Calculated properties

Calculations on a 2-atom In cluster adsorbed on H-passivated Si(100)-2×1, one H bonded to every dimer atom (minimum-energy surface-parallel geometry) with r2SCAN+rVV10 (remark: the flat form isn't level) yield a min. d(In–In), intracluster of 3.41 Å, a d_min to surface H of 2.03 Å, a net Bader charge of the cluster of 0.79 e, a Σm_Hirshfeld over the cluster atoms (spin only) of 0.0 Bohr magnetons and a cluster–support adhesion energy, E_adh (gas-phase cluster fixed in the adsorbed geometry as reference, positive for binding) of 1.47 eV.
With r2SCAN+rVV10, we obtain for a 4-atom In cluster on Cu(111) (lowest flat-lying form) a min. d(In–In), intracluster of 3.03 Å, a d_min to surface Cu of 2.60 Å, a net Bader charge of the cluster of 0.92 e, a Σm_Hirshfeld over the cluster atoms (spin only) of 0.0 Bohr magnetons and a cluster–support adhesion energy, E_adh (gas-phase cluster fixed in the adsorbed geometry as reference, positive for binding) of 6.99 eV.
Calculations on adsorbed In cluster of size n = 2 on W(110) (minimum-energy surface-parallel geometry) with r2SCAN+rVV10 yield a min. d(In–In), intracluster of 2.97 Å, a d_min to surface W of 2.79 Å, a net Bader charge of the cluster of 0.11 e, a Σm_Hirshfeld over the cluster atoms (spin only) of 0.0 Bohr magnetons and a cluster–support adhesion energy, E_adh (gas-phase cluster fixed in the adsorbed geometry as reference, positive for binding) of 5.49 eV.
With r2SCAN+rVV10, we obtain for an adsorbed indium cluster of 4 atoms on clean monoclinic HfO2(-111) (minimum-energy piled-up or vertical arrangement) a min. d(In–In), intracluster of 2.87 Å, a d_min to surface O of 2.17 Å, a net Bader charge of the cluster of 0.44 e, a Σm_Hirshfeld over the cluster atoms (spin only) of 0.0 Bohr magnetons and a cluster–support adhesion energy, E_adh (gas-phase cluster fixed in the adsorbed geometry as reference, positive for binding) of 3.18 eV.
Calculations on a supported In_6 cluster on a single layer of MoS2 (minimum-energy piled-up or vertical arrangement) with r2SCAN+rVV10 yield a min. d(In–In), intracluster of 2.91 Å, a d_min to surface S of 2.85 Å, a net Bader charge of the cluster of 0.85 e, a Σm_Hirshfeld over the cluster atoms (spin only) of 0.0 Bohr magnetons and a cluster–support adhesion energy, E_adh (gas-phase cluster fixed in the adsorbed geometry as reference, positive for binding) of 1.76 eV.
With r2SCAN+rVV10, we obtain for graphene with an adsorbed In_2 cluster (minimum-energy surface-parallel geometry) a min. d(In–In), intracluster of 3.26 Å, a d_min to surface C of 2.90 Å, a net Bader charge of the cluster of 0.63 e, a Σm_Hirshfeld over the cluster atoms (spin only) of 1.0 Bohr magnetons and a cluster–support adhesion energy, E_adh (gas-phase cluster fixed in the adsorbed geometry as reference, positive for binding) of 0.79 eV.
Calculations on a 4-atom In cluster on α-cristobalite SiO2(101) with 4.9 F per nm² (lowest heaped or upright form) with r2SCAN+rVV10 yield a min. d(In–In), intracluster of 2.90 Å, a d_min to surface F of 3.14 Å, a net Bader charge of the cluster of 0.12 e, a Σm_Hirshfeld over the cluster atoms (spin only) of 1.9 Bohr magnetons and a cluster–support adhesion energy, E_adh (gas-phase cluster fixed in the adsorbed geometry as reference, positive for binding) of 0.36 eV.